| Crystal | Symmetry | Theory | Result |
|---|---|---|---|
| Y₅RuIr₂ | Pbam, #55 | r2SCAN meta-GGA | Y 4d PDOS per atom integrated over occupied states 2.0; centroid of the occupied Y 4d PDOS (E_F = 0) -2.19 eV; Ru 4d PDOS per atom integrated over occupied states 7.6; centroid of the occupied Ru 4d PDOS (E_F = 0) -1.91 eV; Ir 5d PDOS per atom integrated over occupied states 8.2; centroid of the occupied Ir 5d PDOS (E_F = 0) -2.34 eV |
| lanthanum diiodide | I4/mmm, #139 | r2SCAN+rVV10 | La 5d PDOS per atom integrated over occupied states 2.2; La 4f PDOS per atom integrated over occupied states 0.2; centroid of the occupied La 4f PDOS (E_F = 0) -3.03 eV; I 5p PDOS per atom integrated over occupied states 5.2; centroid of the occupied I 5p PDOS (E_F = 0) -4.30 eV |